Computed values

1. Fe7Ta6 μ phase: PBEsol calculated band gap Eg 0.00 eV
2. NaHS (P21/m, #11), (100) face, slab thickness = 11.3 Å: PBEsol calculated band gap Eg 2.98 eV
3. LiAsSe2 (C2/m, #12), (110) face, slab thickness = 5.4 Å: LDA (remark: doubtful: it includes the strain energy of another functional's geometry) γ_surf 0.25 J/m^2
4. BeTe (F-43m, #216), (110) face, slab thickness = 9.9 Å: PBE electron affinity (EA) 3.72 eV
5. InGe2BiSe5 (P3m1), Sb substituting for Ge (site 2 of 2), 25% Sb: rev-vdW-DF2 (remark: doubtful) c-axis length 16.48 angstrom
6. ordered Hf0.5Zr0.5N (P4/mmm, #123): MS2 cell volume per atom 11.7 Å³/atom
7. HgCdMgS3 (P3m1, #156), Ga_Hg, site fraction 1/4: PET-MAD-S 1.6 (machine-learned potential) ΔE_sub -1.04 eV
8. RuLiN (P63mc, #186), neutral V_N, +1.6% biaxial strain in the (0001) plane of the ordered structure, 24-atom supercell: PBEsol average outward displacement of the defect's nearest neighbors -0.062 angstrom, maximum atomic displacement in the host lattice 0.222 angstrom
9. Zr2Hf2CN3 (R-3m, #166): PBE unit-cell parameter a 3.252 angstrom, c-axis length 31.87 angstrom
10. alpha-GeTe, (11-20) face, slab thickness = 12.5 Å: PBEsol calculated lowest direct band-gap energy E_dir 0.628 eV
11. NiPS3 (C2/m, #12): LDA (remark: not the ground state) total magnetic moment per atom 0.29 μB per atom
12. ordered Ga0.5Al0.5As0.75Sb0.25 (R3m, #160), (11-20) face, slab thickness = 10.2 Å: PBEsol γ_surf 0.67 J/m^2
13. InGa3Se4 (P3m1), Te substituting for Se (site 4 of 4), 1 in 16: LAK calculated largest spacing between adjacent energy levels near the Fermi level 1.436 eV, calculated occupied-unoccupied gap 1.436 eV
14. ordered Ga0.6In0.4Sb (R3m, #160), (11-20) face, slab thickness = 8.9 Å: PBEsol valence band maximum below the vacuum level 4.57 eV
15. Cd2Hg2MgZnTe6 (C2): r²SCAN cell volume per atom 33.9 Å³/atom
16. ordered In0.8Al0.2N (C2/m, #12): PBEsol E_f -0.08 eV per atom
17. PdPtTe2S2 (Pm, #6), neutral S_Te (9-fold site), 24-atom supercell: revTPSS density of states within about 0.4 eV of the Fermi energy 0.329 states/eV per atom
18. ordered In0.2Ga0.4Al0.4As (R3m, #160): LDA modulus of rigidity (Hill average) 38.94 GPa, Young's modulus (Voigt–Reuss–Hill average) 98.75 GPa, elastic stiffness c11 129.0 GPa, elastic stiffness c12 44.36 GPa, elastic stiffness c13 37.43 GPa
19. ordered W0.25Mo0.75N (P-6m2, #187), C_N (next to 3 Mo and 3 W), site fraction 1/16: PBEsol ΔE_sub 0.44 eV
20. 3R-MoSe2: PBE+D3(BJ) cell volume per atom 19.7 Å³/atom
21. alpha-Co (P63/mmc, #194), (0001) face, slab thickness = 15.9 Å: LDA (VWN) (remark: doubtful: it includes the strain energy of another functional's geometry) γ_surf 2.80 J/m^2; vs measured: Co (β (HCP), P63/mmc): mean surface energy 2.1 J/m²
22. ordered SnS1.75Se0.25 (Pm, #6), As_S (site 7 of 7), site fraction 1/14: PBE+D3 maximum spin magnetic moment on a single atom 0.447 μ_B
23. ordered Sn0.5Ge0.5Se0.5Te0.5 (R3m, #160), (11-20) face, slab thickness = 14.9 Å: vdW-DF-C09 electron affinity (EA) 4.13 eV
24. ferroelectric NbLiO3 (R3c, #161): HSE06@PBE calculated band gap Eg 5.45 eV; vs measured: optical gap 3.78 eV (ferroelectric, direct, optical absorption)
25. ordered Sn0.5Si0.5C (R3m, #160), (11-20) face, slab thickness = 8.3 Å: PBEsol γ_surf 2.08 J/m^2
26. ZrSe3 (P21/m, #11), two-dimensional (2D) nanosheet, 2 ML: PBE+D3(BJ) (remark: doubtful) density of states within about 0.2 eV of the Fermi energy 0.101 states/eV per atom
27. ordered In0.5Ga0.5ScO3 (Cm, #8): PBE cell volume per atom 13.1 Å³/atom
28. ordered Mg0.625Zn0.375O (P-1, #2): PBE unit-cell parameter a 3.030 angstrom, unit cell dimension b 6.765 angstrom, c-axis length 8.016 angstrom
29. 2H AlCu3 martensite, (100) face, slab thickness = 6.3 Å: PET-OMAD-S (machine-learned potential) γ_surf 1.48 J/m^2
30. Ru3Ni (P-6m2), under +1% of biaxial strain in the (0001) plane: PBE unit-cell parameter a 2.724 angstrom, c-axis length 8.332 angstrom
31. Mg2HgZn2Te5 (R3m), (11-20) surface, 9.0 Å film: PBEsol+D3(BJ) electron affinity (EA) 3.49 eV
32. CoNi2Si6 (Immm), (100) surface, 5.6 Å film: MACE-MPA-0 (machine-learned potential) γ_surf 1.36 J/m^2